crystal; symmetry; functional; result
In2PAs; P-4m2; PBE+D3; ΔE relative to P3m1 -8.62 meV/atom
YAlB2N4; R3m; DFT-PBEsol; "density 4.234 g/cm3; mean NN distance 1.702 Å; lattice parameter a 2.942 Å; c-axis length 30.38 Å; average Y-site bond length (4 nearest neighbors) 2.127 Å"